Computed values

rev-vdW-DF2 run on CH2CHCHCH2O adsorbed on Rh(211) finished: shortest C-Rh distance (adsorbate C, surface Rh) = 2.11 angstrom, shortest O-Rh distance (adsorbate O, surface Rh) = 2.06 angstrom, largest C-C bond length inside the adsorbate = 1.51 angstrom, adsorbate C–O bond length = 1.45 angstrom